{"formula": "amorphous Ga-Zn oxide (Ga:Zn = 2:1)", "case": "hydroxyl's O at interstitial H (charge +1)", "xc": "r²SCAN with half a core hole", "remark": "such values missed their lab check; a learned potential made the glass; some sites include a lasting rearrangement of the glass", "centroid of the O K-edge X-ray absorption spectrum from 528 to 548 eV, broadened by 1 eV, aligned to the experimental peak of ZnO and averaged over the 10 O sites coordinated by 1 Ga and 1 Zn [eV]": 540.53, "centroid of the O K-edge X-ray absorption spectrum from 528 to 548 eV, broadened by 1 eV, aligned to the experimental peak of ZnO and averaged over the 8 O sites coordinated by 1 Ga and 2 Zn [eV]": 540.26, "O K-edge XANES onset energy shift with respect to the same atom in the defect-free host, 32-site average [eV]": 1.82, "shift of the O K-edge absorption threshold with respect to the same atom in the absence of the defect, minimum across 32 sites [eV]": 1.06, "chemical shift of the O K absorption edge onset relative to the same atom with no defect (top of the range over 32 sites) [eV]": 2.52, "1σ scatter of the energy shift of the O K-edge XAS onset over 32 sites [eV]": 0.43}
{"formula": "In-Ga-Zn oxide (amorphous, 5:1:3 metal atomic ratio)", "case": "O atom (of those within 4 Å) whose 1s level changes most at an O vacancy (charge 0)", "xc": "r²SCAN with a full core hole", "remark": "such values missed their lab check; a learned potential made the glass; some sites may ionize in a larger cell; some sites aren't minima in HSE06", "21-site mean of the normalised first moment M1/M0 of the O K-edge XAS (528–548 eV integration window, 1 eV broadening, calibrated against the measured ZnO peak) [eV]": 538.38, "O K-edge XANES centroid energy (min. of 21 sites, range 528–548 eV, broadening 1 eV, calibrated to the expt. ZnO peak) [eV]": 537.97, "highest O K-edge XAS centroid among 21 sites (528–548 eV window, 1 eV broadening, aligned to the experimental peak of ZnO) [eV]": 538.86, "1σ spread of the O K-edge absorption centroid over 21 sites [eV]": 0.26, "centroid of the O K-edge X-ray absorption spectrum from 528 to 548 eV, broadened by 1 eV, aligned to the experimental peak of ZnO and averaged over the 6 O sites coordinated by 2 In and 1 Ga [eV]": 538.35, "centroid of the O K-edge X-ray absorption spectrum from 528 to 548 eV, broadened by 1 eV, aligned to the experimental peak of ZnO and averaged over the 5 O sites coordinated by 3 In and 1 Zn [eV]": 538.17}